DFT results

Compound  System  Method  Remark  Result
borophosphosilicate glass (BPSG) with 3 B and 2 P atoms per 14 Si atoms (Si₂₈B₆P₄O₇₅ cell)  reaction Si-O + H2 → Si-H + H-O of one molecule with one Si-O bond, single reaction site picked for a low TS: breaking bond 1.6 Å, first shell of attacked Si 4 O, first shell of leaving O 2 Si, angle at leaving atom 149°  PBE0-D3(BJ) on r²SCAN+rVV10 geometries  the glass is a bond-switching model  computed supercell bandgap at the Γ point prior to insertion of the molecule 7.63 eV; computed cell bandgap at the Γ point with the molecule adjacent, prior to reaction 7.67 eV; computed Γ-point band gap of the product supercell 7.63 eV
fragmentation of NiH into nickel and hydrogen atoms in the vapor phase  -  CCSD(T)//ωB97X-D3(BJ)  not checked against measurements  dissociation energy at 0 K 2.88 eV